First-principles data

Al_Si substitutional defect at the coincidence-site interface of B20-type CoSi(001) and Ti-terminated TiN(111), one solute atom per 1.15 nm², matched at 6:15 surface cells, rotated by 0°, TiN strained by 1.5% and -2.4% by RPBE (remark: not checked against measurements; an idealized interface, with no sites tried inside the TiN; the interface was relaxed in a higher electronic state) -> lowest segregation energy, referenced to a substitutional site in bulk CoSi (negative values favour segregation) -0.14 eV